Simulation summary

MGGAC predicts that ordered Sn0.9Si0.1 [R3m, No. 160] (under biaxial strain of +3% in the (0001) plane, other dimensions fixed) has an electronic density of states near the Fermi level (within about 0.2 eV) of 0.045 states/eV per atom.
DFT (LDA) gives NbRh3Ga2 [P4/mmm, No. 123] (using the VRh3Ga2 cell parameters) an electronic density of states near the Fermi level (within about 0.2 eV) of 0.317 states/eV per atom.
DFT-HSE06 gives MgTiPdIn [P4mm, No. 99] (using the MgTiCuIn cell parameters) an electronic density of states near the Fermi level (within about 0.2 eV) of 0.499 states/eV per atom and a Fermi velocity averaged over the Fermi surface of 5.042 10⁵ m/s.
rev-vdW-DF2 predicts that LuHI [R-3m, No. 166] (remark: doubtful: the average over energy may be far from the value at the Fermi level itself, and can even change the other way) has an electronic density of states near the Fermi level (within about 0.2 eV) of 0.202 states/eV per atom.
HISS gives Mo4RuAlN2 [P-6m2, No. 187] an electronic density of states near the Fermi level (within about 0.2 eV) of 0.489 states/eV per atom.
DFT-PBEsol gives NiAu [P4/nmm, No. 129] (pressurized to 4 GPa) an electronic density of states near the Fermi level (within about 0.2 eV) of 1.032 states/eV per atom, a Fermi velocity averaged over the Fermi surface of 2.394 10⁵ m/s, a spin polarisation of the electronic states near the Fermi level of -61.39 % and a largest local magnetic moment (spin contribution) of 0.491 Bohr magnetons.
WC gives MgAuPdZn [F-43m, No. 216] an electronic density of states near the Fermi level (within about 0.2 eV) of 0.316 states/eV per atom and a Fermi velocity averaged over the Fermi surface of 11.04 10⁵ m/s.
HISS gives TiTaIn2 [P4/mmm, No. 123] an electronic density of states near the Fermi level (within about 0.2 eV) of 0.378 states/eV per atom.